Simulation summary

CHCN(ads) on CoSi₂(110) with Co/Si termination by rev-vdW-DF2 => d_min(C–Si), adsorbate C to surface Si 1.94 angstrom, d_min(C–Co), adsorbate C to surface Co 2.15 angstrom, d_min(N–Si), adsorbate N to surface Si 1.88 angstrom, d_min(N–Co), adsorbate N to surface Co 2.09 angstrom, C–H bond length in the adsorbate 1.09 angstrom, intramolecular C–C bond length of the adsorbed species 1.36 angstrom